Calculations on hexagonal VMoS4 (#187) (on the lattice of TaMoS4) with PBE+D3(BJ) yield a total magnetic moment per atom of 0.14 μ_B/atom.
Calculations on hexagonal LaYBr3Cl3 (#174) (+1.5% biaxial strain in the (0001) plane) with DFT (PBE) yield an ε_⊥ (normal to the (0001) plane) of -1.413 %.
Calculations on rhombohedral Li2GeMoO6 (#148) (at 6 GPa) with optB88-vdW (remark: doubtful) yield an electron effective mass m* of 1.56 m₀.
With DFT (r2SCAN), we obtain for 2H-silver (-3.6% biaxial strain in the (0001) plane) a wavenumber of the lowest-lying optical phonon at the Brillouin zone centre (negative if imaginary) of 58.64 1/cm.